Hf impurity in Rh at 735 °C | DFT (PBEsol) | E_bind(sol–vac): 0.128 eV | barrier for the solute jump into a neighboring vacancy: 1.03 eV | solute relaxation volume: 5.49 Å^3
Ag3Pd/Ag(111), 150 °C, 100 Pa | RPBE | minimum exchange energy with the second layer: -0.19 eV | O + H activation energy Ea: 0.69 eV | activation energy for OH + H: 0.50 eV
LiBaCuGe [No. 11] | DFT (PBE) | total magnetic moment per atom: 0.00 μB per atom
Pt2HfAl [No. 194], (0001) surface | r2SCAN+rVV10 | surface energy σ: 2.43 J/m²
ThSiTe [No. 44] | r2SCAN+rVV10 | formation energy with respect to competing phases: -14 meV/atom
CaRuSiH [No. 129], (102) surface | r2SCAN+rVV10 | surface energy σ: 1.34 J/m²
CsCd [No. 166] | r2SCAN+rVV10 | crystallographic density Dx: 3.63 g/cm³ | cohesion energy: 1.08 eV per atom | D(EF): 0.728 per eV per atom
CrB-type LaGa [Cmcm] | DFT (PBE) | mean atomic volume: 28.0 Å^3/atom
KLuSnO4 [Pmmn] | r2SCAN+rVV10 | E_form: -2.55 eV per atom
HfTeSe [No. 156] | optB86b-vdW | mean atomic volume: 27.8 Å^3/atom
MgTiW3N6 [No. 162] | r2SCAN meta-GGA | total magnetic moment per atom: 0.00 μB per atom
Li2RaBaH6 [No. 194] | r2SCAN meta-GGA | E_form: -0.58 eV per atom